{"compound": "CrOs3", "space_group": "P63/mmc", "method": "r²SCAN", "bulk modulus [GPa]": 336}
{"compound": "Tl2Zn3F8", "space_group": "C2/m", "method": "r2SCAN+rVV10", "volume [Å³ per atom]": 16}
{"compound": "Lu8Y7AlO16(O2)8", "space_group": "Cm", "method": "r²SCAN", "volume [Å³ per atom]": 12}
{"compound": "Y2OS2", "space_group": "P21/c", "method": "DD-RSH-CAM with spin-orbit coupling", "calculated band gap [eV]": 4.0}